formula	space group	case	method	remark	electron effective mass [electron masses]
TiSHCl	R3m, rhombohedral	-	mBJ	-	2.59
Au2PbGeO4	I222, orthorhombic	-	DFT-PBEsol	doubtful	1.46
LiAgCrO4	I-4	-	vdW-DF-C09	-	1.91
CH4N2Se	P21212, orthorhombic	under 3 GPa	rVV10	-	1.16
TlNa2PSe4	I-42m, tetragonal	constrained to the Na2TlPS4 lattice	DFT-PBEsol	-	0.72
H6SeSBr2	R3m	+1% biaxial strain in the (0001) plane	DFT (LDA)	-	0.31
BaSrGe4O6	Amm2	-	TASK	-	0.36
Tl2LaAcTe3Se	C2/m, monoclinic	-	DFT-PBEsol	-	0.66
lithium zirconium rhodium germanide (LiZrRhGe)	F-43m, cubic	-	DFT-PBEsol	doubtful	5.08
C4H10Br2CuN10	P-1	at 4 GPa	DFT (LDA)	doubtful	3.68
LiRb5SbAs	R3m, rhombohedral	constrained to the K5LiSbAs lattice	LAK	-	0.20
scandium indium aluminum nitride (ScInAlN3)	P3m1, trigonal	+1.2% axial strain in the [0001] direction	DFT-r2SCAN	-	0.29